MgSc2Au4In, (11-20) surface slab, about 12 Å thick ({110} on the underlying cubic axes) by HSEsol → electronic density of states near the Fermi level (within about 0.2 eV) 0.404 states/eV per atom
SrAu2P [I-4m2] by HSE06 → electronic density of states near the Fermi level (within about 0.2 eV) 0.373 states/eV per atom, mean magnitude of the group velocity on the Fermi surface 5.263 10⁵ m/s
Ni2Cu2Al3 [R3m], (11-20) surface, 6.7 Å film by PBEsol → electronic density of states near the Fermi level (within about 0.2 eV) 0.683 states/eV per atom
(110)-oriented Mg4RhNi surface [P4/mmm], 4.4 Å film by r²SCAN → electronic density of states near the Fermi level (within about 0.2 eV) 0.611 states/eV per atom
SnNi2Se3 [P-3m1], (0001) surface, 10.1 Å film by r2SCAN-L → electronic density of states near the Fermi level (within about 0.2 eV) 0.665 states/eV per atom
(100)-oriented Ba2Mg6In surface [C2/m], 10.6 Å film by optB88-vdW (remark: doubtful) → electronic density of states near the Fermi level (within about 0.2 eV) 0.690 states/eV per atom
AuZn5 [P-62m] by r²SCAN → electronic density of states near the Fermi level (within about 0.2 eV) 0.154 states/eV per atom
CaCdPb [P-62m] by LDA → electronic density of states near the Fermi level (within about 0.2 eV) 0.222 states/eV per atom
(100)-oriented Co2Zn2Ga surface [P4/mbm], 8.8 Å film by HSE06 → electronic density of states near the Fermi level (within about 0.2 eV) 0.231 states/eV per atom, spin polarisation near the Fermi level 35.94 %, max. atomic spin moment m_s 1.903 μB
(100)-oriented WMo3C4 surface [Pmn21], 7.2 Å film by r²SCAN (remark: doubtful: the k-mesh, or the interpolation on it, may be too coarse) → electronic density of states near the Fermi level (within about 0.2 eV) 0.365 states/eV per atom
CrFeSb4 [P2/m] by HSE06 → electronic density of states near the Fermi level (within about 0.2 eV) 0.141 states/eV per atom, spin polarisation near the Fermi level -19.32 %, max. atomic spin moment m_s 3.559 μB
(110)-oriented BaYAg2 surface [P4/mmm], 10.6 Å film by LDA → electronic density of states near the Fermi level (within about 0.2 eV) 0.946 states/eV per atom
(11-20)-oriented PdAuIn surface [R-3m], 4.4 Å film by HSEsol+SOC → electronic density of states near the Fermi level (within about 0.2 eV) 0.455 states/eV per atom
(111)-oriented L12 AgCu3 surface [Pm-3m], 4.3 Å film by LDA → electronic density of states near the Fermi level (within about 0.2 eV) 0.299 states/eV per atom
(001)-oriented YPd4Sb2 surface [P42/mnm], 4.3 Å film by r²SCAN → electronic density of states near the Fermi level (within about 0.2 eV) 0.689 states/eV per atom
Heusler HoAu2In by WC → electronic density of states near the Fermi level (within about 0.2 eV) 2.050 states/eV per atom, mean magnitude of the group velocity on the Fermi surface 2.083 10⁵ m/s, spin polarisation near the Fermi level -76.60 %, max. atomic spin moment m_s 3.561 μB
(010)-oriented Sr4Cu2Al3 surface [C2/m], 4.0 Å film by HSE06 → electronic density of states near the Fermi level (within about 0.2 eV) 0.653 states/eV per atom
YSc2N [R-3m], (11-20) surface, 4.9 Å film by r2SCAN+D3(BJ)+SOC → electronic density of states near the Fermi level (within about 0.2 eV) 1.201 states/eV per atom
(100)-oriented LuCu2Si2 surface [I4/mmm], 5.8 Å film by HSE06 (remark: doubtful) → electronic density of states near the Fermi level (within about 0.2 eV) 0.330 states/eV per atom
IrNi [R-3m], (10-10) surface, 3.8 Å film by r2SCAN+rVV10 → electronic density of states near the Fermi level (within about 0.2 eV) 1.065 states/eV per atom, spin polarisation near the Fermi level -34.59 %, max. atomic spin moment m_s 1.103 μB
(010)-oriented PtAg3 surface [C2/m], 4.2 Å film by HSE06 → electronic density of states near the Fermi level (within about 0.2 eV) 0.349 states/eV per atom
(11-20)-oriented AuBi2Sb surface [R-3m], 10.7 Å film by r²SCAN (remark: doubtful) → electronic density of states near the Fermi level (within about 0.2 eV) 0.384 states/eV per atom
(010)-oriented Ba2ZnAl2 surface [Immm], 13.7 Å film by PBEsol → electronic density of states near the Fermi level (within about 0.2 eV) 0.828 states/eV per atom
(010)-oriented AuAg5Zn6 surface [Cmmm], 13.1 Å film by vdW-DF2 → electronic density of states near the Fermi level (within about 0.2 eV) 0.314 states/eV per atom